formula  space group  case  functional  mean distance to the nearest neighbour [Å]  distance between the film's outermost nuclei [Å]  shortest distance between two atoms [Å]
orthorhombic CuAu2  Pnma  (0 1 0) surface, slab thickness = 4.0 Å  GGA-PBEsol  2.605  2.094  2.566